Simulation summary

| Crystal | Space group | Case | Theory | Lowest optical-branch frequency at the BZ center (negative for an imaginary mode) [cm-1] |
|---|---|---|---|---|
| CuAl₂AsS₂ | I4̄m2 | - | PET-OMat-S (machine-learned potential) | 77.53 |
| BaAu₂Ga₂ | I4/mmm | +0.75% uniaxial strain parallel to [001] | HSE06 | 55.49 |